Calculations on a neutral gold-on-hafnium antisite defect in HfZrAu₂Ge₄ (hafnium zirconium gold germanide) (P4mm, no. 99) (32 atoms per supercell) with HSE06 hybrid DFT yield a DOS within ~0.4 eV of E_F of 0.318 states/eV per atom.